interface between amorphous Hf₀.₆Al₀.₄O₁.₈ and silicon
functional: r2SCAN with hybrid band edges
remark: a learned potential made the glass; this method failed its lab check
band offset CBM(insulator) − CBM(semiconductor): 1.325 eV
band offset VBM(semiconductor) − VBM(insulator): 4.142 eV

4H-SiC(0001) contacted by ScAu
functional: r2SCAN with HSE06 band edges
remark: this method failed its lab check
electron barrier height: 1.48 eV
hole barrier height: 1.66 eV

nickel(111)/tungsten trioxide (001)
functional: r2SCAN+rVV10 with HSE06 band edges
electron barrier height: 0.21 eV

thallium(0001)/single-layer zirconium disulfide junction
functional: r2SCAN+rVV10 with HSE06 band edges
remark: this method failed a lab check: a barrier's change between two contacts, against spectra
electron barrier height: 0.278 eV
hole barrier height: 1.708 eV

nickel(100)/single-layer WSSe (S side down) junction
functional: r2SCAN+rVV10 with HSE06 band edges
remark: this method failed a lab check: a barrier's change between two contacts, against spectra
electron barrier height: 0.701 eV
hole barrier height: 1.229 eV

TiW(111) [Fd-3m] [bcc (111)] contact on magnesium silicon arsenide (100) [I-42d]
functional: r2SCAN+rVV10 with HSE06 band edges
remark: this method failed a lab check: a barrier's change between two metals on one substrate
electron barrier height: 0.58 eV
hole barrier height: 1.17 eV

zinc sulfide (110) contacted by calcium
functional: r2SCAN with HSE06 band edges
remark: this method failed a lab check: a barrier's change between two contacts on one III–V crystal; this method failed a lab check: a barrier's change between two nitrides or other such compounds on Si or Ge
electron barrier height: 0.72 eV
hole barrier height: 2.63 eV

silicon(001) contacted by Sc₅Si₃, with interfacial Ag
functional: r2SCAN with HSE06 band edges
remark: this method failed its lab check
electron barrier height: 0.21 eV
hole barrier height: 0.91 eV

silicon(001) contacted by rhodium silicide, with interfacial O
functional: r2SCAN with HSE06 band edges
remark: this method failed its lab check
electron barrier height: 0.65 eV
hole barrier height: 0.47 eV

titanium digermanide (111) [Fddd] contact on lead zirconate (100) [Pbam]
functional: r2SCAN+rVV10 with HSE06 band edges
remark: this method failed a lab check: a barrier's change between two metals on one substrate
electron barrier height: 2.01 eV
hole barrier height: 1.52 eV

RuAl on AlP(110)
functional: r2SCAN with HSE06 band edges
remark: this method failed a lab check: a barrier's change between two contacts on one III–V crystal; this method failed a lab check: a barrier's change between two nitrides or other such compounds on Si or Ge
electron barrier height: 0.90 eV
hole barrier height: 1.36 eV

amorphous Ba0.9Al0.1O1.05 on 3C-SiC
functional: r2SCAN with hybrid band edges
remark: a learned potential made the glass; this method failed its lab check
band offset CBM(insulator) − CBM(semiconductor): 1.633 eV
band offset VBM(semiconductor) − VBM(insulator): 0.257 eV

tungsten carbide (10-11) [P-6m2] contact on tin sesquisulfide (001) [Pnma]
functional: r2SCAN+rVV10 with HSE06 band edges
remark: this method failed a lab check: a barrier's change between two metals on one substrate
electron barrier height: 0.81 eV
hole barrier height: 0.41 eV

trititanium aluminide (0001) [P6₃/mmc] contact on tellurium trioxide (0001) [R-3c]
functional: r2SCAN+rVV10 with HSE06 band edges
remark: this method failed a lab check: a barrier's change between two metals on one substrate
electron barrier height: 0.65 eV
hole barrier height: 2.49 eV

indium phosphide (001) contacted by Rh₃Te₂
functional: r2SCAN with HSE06 band edges
remark: this method failed its lab check
electron barrier height: 0.53 eV
hole barrier height: 0.80 eV

NbRh₃(100) [Pm-3m] contact on lead titanate (100) [Pm-3m]
functional: r2SCAN+rVV10 with HSE06 band edges
remark: this method failed a lab check: a barrier's change between two metals on one substrate
electron barrier height: 0.27 eV
hole barrier height: 2.43 eV

ErH2 on AlAs(110)
functional: r2SCAN with HSE06 band edges
remark: this method failed its lab check; 4f levels left out
electron barrier height: 0.66 eV
hole barrier height: 1.33 eV

Ag₃Sn(001) [Pmmn] contact on Cu₂CdGeTe₄(001) [I-42m]
functional: r2SCAN+rVV10 with HSE06 band edges
remark: this method failed a lab check: a barrier's change between two metals on one substrate
electron barrier height: 0.14 eV
hole barrier height: 0.38 eV

interface between amorphous Al₀.₆Mg₀.₄O₀.₉₅N₀.₂₄ and gallium nitride
functional: r2SCAN with hybrid band edges
remark: a learned potential made the glass; this method failed a lab check: barrier for electrons
band offset CBM(insulator) − CBM(semiconductor): 1.636 eV

ditantalum nitride (10-10) [P-31m] contact on Ca₃Ti₂O₇(110) [Cmc2₁]
functional: r2SCAN+rVV10 with HSE06 band edges
remark: this method failed a lab check: a barrier's change between two metals on one substrate
electron barrier height: 0.26 eV
hole barrier height: 3.78 eV

neodymium antimonide (100) [Fm-3m] contact on lanthanum bromide (11-20) [P6₃/m]
functional: r2SCAN+rVV10 with HSE06 band edges
remark: this method failed a lab check: a barrier's change between two metals on one substrate; 4f levels left out
electron barrier height: 1.18 eV
hole barrier height: 3.22 eV

P substituting for Si at the type-B NiSi₂(111)/Si(111) interface, 2D concentration of 1.95×10¹⁴ atoms per cm²
functional: HSE06 hybrid DFT
remark: a lone dopant may differ; an idealized interface; the same calculation in r2SCAN failed its lab check
n-type SBH: 0.16 eV
Schottky barrier height for holes: 0.99 eV

Ti2Ga on 4H-SiC(000-1)
functional: r2SCAN with HSE06 band edges
remark: this method failed its lab check
electron barrier height: 0.65 eV
hole barrier height: 2.48 eV

aluminum nitride (0001) contacted by HfGa₂
functional: r2SCAN with HSE06 band edges
remark: this method failed its lab check
electron barrier height: 2.62 eV
hole barrier height: 2.99 eV

β-Ga₂O₃(100) contacted by Lu₃Si₅
functional: r2SCAN with HSE06 band edges
remark: this method failed its lab check
electron barrier height: -0.10 eV
hole barrier height: 4.29 eV

ruthenium(10-10) [P6₃/mmc] contact on strontium molybdate (101) [I4₁/a]
functional: r2SCAN+rVV10 with HSE06 band edges
remark: this method failed a lab check: a barrier's change between two metals on one substrate
electron barrier height: 1.02 eV
hole barrier height: 4.16 eV

Zr₃O(0001) [R-3c] contact on Bi₂MoO₆(120) [Pca2₁]
functional: r2SCAN+rVV10 with HSE06 band edges
remark: this method failed a lab check: a barrier's change between two metals on one substrate
electron barrier height: 0.26 eV
hole barrier height: 2.79 eV

interface between amorphous La₀.₉Si₀.₁O₁.₁₃N₀.₂₈ and gallium nitride
functional: r2SCAN with hybrid band edges
remark: a learned potential made the glass; this method failed a lab check: barrier for electrons
band offset CBM(insulator) − CBM(semiconductor): 1.117 eV

interface between amorphous Hf₀.₈La₀.₂O₁.₉ and germanium
functional: r2SCAN with hybrid band edges, after melting in r2SCAN
remark: this method failed its lab check
band offset CBM(insulator) − CBM(semiconductor): 2.827 eV
band offset VBM(semiconductor) − VBM(insulator): 2.778 eV

β-Ga₂O₃(010) contacted by niobium monosulfide
functional: r2SCAN with HSE06 band edges
remark: this method failed its lab check
electron barrier height: 0.42 eV
hole barrier height: 3.76 eV

gallium nitride (10-10) contacted by LaPt₅
functional: r2SCAN with HSE06 band edges
remark: this method failed its lab check
electron barrier height: 1.61 eV
hole barrier height: 1.55 eV

nickel arsenide (10-10) [P6₃/mmc] contact on gallium arsenide (110) [F-43m]
functional: r2SCAN+rVV10 with HSE06 band edges
remark: this method failed a lab check: a barrier's change between two metals on one substrate
electron barrier height: 0.79 eV
hole barrier height: 0.52 eV
observed: NiAs on GaAs: Schottky barrier for electrons 0.73 eV (n-type, as-grown textured NiAs layer, from I-V)